Simulation summary

compound & space group & theory & result \\
\hline
Sc3MnPb2 & P-3m1 & PBEsol+SOC & density of states within about 0.4 eV of the Fermi energy 0.984 states/eV per atom; largest single-site spin moment (m_max) 3.241 μ_B; maximum magnitude of the site-projected orbital moment 0.040 μ_B \\
PtNiSi & P4/nmm & GGA-PBEsol & density of states within about 0.4 eV of the Fermi energy 0.169 states/eV per atom \\
Cd2N2SeS5 & P1 & optB88-vdW & density of states within about 0.4 eV of the Fermi energy 0.180 states/eV per atom \\
B19 AuCd & - & PBEsol+D3(BJ) & density of states within about 0.4 eV of the Fermi energy 0.283 states/eV per atom \\
Ni8B3C & P422 & GGA-PBEsol & density of states within about 0.4 eV of the Fermi energy 0.613 states/eV per atom; arithmetic mean of the Voigt and Reuss shear moduli 93.90 GPa; Hill-averaged Young's modulus 253.4 GPa; elastic stiffness c11 452.2 GPa; elastic stiffness c12 238.9 GPa; elastic stiffness c13 196.5 GPa \\
Ni3Cu & R-3m & PBEsol+SOC & density of states within about 0.4 eV of the Fermi energy 1.317 states/eV per atom; largest single-site spin moment (m_max) 0.620 μ_B; maximum magnitude of the site-projected orbital moment 0.052 μ_B \\
SrCaMg3Ga & R3m & HSE03 & density of states within about 0.4 eV of the Fermi energy 0.567 states/eV per atom; maximum phonon frequency at Γ (simulation cell) 280.0 cm⁻¹ \\
Sb4Al4NAs7 & R3m & N12 & density of states within about 0.4 eV of the Fermi energy 0.335 states/eV per atom \\
ordered Zn0.75Cd0.25S & Pm-3m & r²SCAN & density of states within about 0.4 eV of the Fermi energy 0.130 states/eV per atom; maximum phonon frequency at Γ (simulation cell) 315.3 cm⁻¹ \\
Mn3FeAg2Al6 & I4mm & GGA-PBEsol & density of states within about 0.4 eV of the Fermi energy 0.622 states/eV per atom; spin polarization near the Fermi level -45.21 %; arithmetic mean of the Voigt and Reuss shear moduli 56.54 GPa; Hill-averaged Young's modulus 148.4 GPa; maximum phonon frequency at Γ (simulation cell) 377.4 cm⁻¹; largest single-site spin moment (m_max) 2.096 μ_B \\
ScCo3B2 & P6/mmm & LAK & density of states within about 0.4 eV of the Fermi energy 0.528 states/eV per atom \\
Mo2Ru & Fd-3m & HSE12s & density of states within about 0.4 eV of the Fermi energy 0.565 states/eV per atom; maximum phonon frequency at Γ (simulation cell) 378.1 cm⁻¹ \\
Fe4AlGaB4 & C2/m & HSE & density of states within about 0.4 eV of the Fermi energy 0.191 states/eV per atom; spin polarization near the Fermi level -34.77 %; maximum phonon frequency at Γ (simulation cell) 892.2 cm⁻¹; largest single-site spin moment (m_max) 1.862 μ_B; energy relative to the composition-weighted average of Fe2AlB2 and Fe2GaB2 in their Cmmm forms -0.565 meV per atom \\
NbS2 (niobium disulfide) & P6_3/mmc & revTPSS & density of states within about 0.4 eV of the Fermi energy 0.593 states/eV per atom \\
Pt3Se8 & R-3 & r²SCAN+D3(BJ)-ATM & density of states within about 0.4 eV of the Fermi energy 0.455 states/eV per atom \\
NiSn4 & Fmmm & HSE & density of states within about 0.4 eV of the Fermi energy 0.371 states/eV per atom; maximum phonon frequency at Γ (simulation cell) 183.3 cm⁻¹ \\